First-principles data

compound, symmetry, system, functional, remark, result
ScYRb2Te4, No. 10, Zr_Sc, HSE, -, (1+/0) level relative to the valence band maximum 1.16 eV; (1+/0) level's depth below the conduction band minimum 0.60 eV
B1 CaO, -, Y_Ca, HSE, further charges may be stable, (1+/0) level relative to the valence band maximum 5.27 eV; (1+/0) level's depth below the conduction band minimum 0.04 eV
Y2OS2, No. 14, Vac_O, r2SCAN with HSE06 band edges, further charges may be stable, (2+/1+) level relative to the valence band maximum 1.79 eV; (2+/1+) level's depth below the conduction band minimum 1.79 eV; (1+/0) level relative to the valence band maximum 2.64 eV; (1+/0) level's depth below the conduction band minimum 0.94 eV
Sc3YO6, No. 11, Mg_Y, r2SCAN with HSE06 band edges, -, (0/1-) level relative to the valence band maximum 0.75 eV; (0/1-) level's depth below the conduction band minimum 3.52 eV
zinc-blende GaAs, -, N_As–Te_As complex, HSE, the host may rearrange around N_As–Te_As(-1); at or just beyond a band edge in HSE06, (1+/1-) level relative to the valence band maximum 1.35 eV; (1+/1-) level's depth below the conduction band minimum 0.00 eV
ordered ZnTe0.5Se0.5, No. 115, H_i, HSE, -, (1+/1-) level relative to the valence band maximum 1.27 eV; (1+/1-) level's depth below the conduction band minimum 0.72 eV
AcSF, P4/nmm, N on S's site, DD-RSH-CAM, -, (3+/2+) level relative to the valence band maximum 0.43 eV; (3+/2+) level's depth below the conduction band minimum 3.15 eV; (2+/1+) level relative to the valence band maximum 2.03 eV; (2+/1+) level's depth below the conduction band minimum 1.55 eV; (1+/0) level relative to the valence band maximum 2.08 eV; (1+/0) level's depth below the conduction band minimum 1.50 eV
zinc-blende InP, F-43m, Sn on In's site next to a vacancy of P, HSE, at or just beyond a band edge in HSE06, (0/1-) level relative to the valence band maximum 1.39 eV; (0/1-) level's depth below the conduction band minimum -0.03 eV
Hf2ON2, No. 1, "Vac_O, Wyckoff position 1a (0.52, 0.99, 0.7)", DD-RSH-CAM, further charges may be stable, (2+/1+) level relative to the valence band maximum 2.06 eV; (2+/1+) level's depth below the conduction band minimum 1.49 eV; (1+/0) level relative to the valence band maximum 2.46 eV; (1+/0) level's depth below the conduction band minimum 1.10 eV
theta-Al2O3, -, "S_O, crystallographic site 4i, (x, y, z) = (0.16, 0, 0.61)", HSE, further charges may be stable, (4+/2+) level relative to the valence band maximum 0.71 eV; (4+/2+) level's depth below the conduction band minimum 5.87 eV; (2+/0) level relative to the valence band maximum 1.29 eV; (2+/0) level's depth below the conduction band minimum 5.29 eV
MoZnTeO6, No. 18, O_i, r2SCAN+rVV10 with HSE06 band edges, -, (2+/1+) level relative to the valence band maximum 0.84 eV; (2+/1+) level's depth below the conduction band minimum 3.29 eV; (1+/0) level relative to the valence band maximum 1.08 eV; (1+/0) level's depth below the conduction band minimum 3.05 eV; (0/2-) level relative to the valence band maximum 2.35 eV; (0/2-) level's depth below the conduction band minimum 1.78 eV
BaMgC2O6, No. 167, Al_Mg, HSE, -, (1+/0) level relative to the valence band maximum 5.26 eV; (1+/0) level's depth below the conduction band minimum 1.02 eV